formula  space group  system  functional  remark  A_iso(²⁹Si) [MHz]  axial spin-dipolar term b of the ²⁹Si A-tensor (A∥ = a_iso + 2b) [MHz]
diamond cubic Si  Fd-3m  interstitial Co, charge 0, spin 1/2, about D3d symmetry, nucleus: Si with 4 Si at 2.35 to 2.36 Å, 7.05 Å from the atom with the most spin, mean of 12 alike  hybrid DFT (HSE06)  not HSE06's ground state; the isotropic part lacks core polarization  1.06  -0.07
4H-SiC  -  silicon-site magnesium neighboring silicon-site vanadium, 4H polytype, charge -2, spin 1/2, on the quasi-cubic site of Si and the quasi-cubic site of Si, about C1 symmetry, nucleus: Si with 4 C at 1.81 to 1.91 Å, 3.1 Å from the atom with the most spin  DD-PBE0 on HSE06 geometries  the isotropic part lacks core polarization  -27.5  -1.37
beta-Si3N4  -  silicon-site aluminum neighboring silicon-site boron, charge -1, spin 1/2, about Cs symmetry, nucleus: Si with 4 N at 1.73 to 1.74 Å, 3.39 Å from the atom with the most spin, mean of 2 alike  PBEsol on HSE06 geometries  the isotropic part lacks core polarization  3.18  -0.41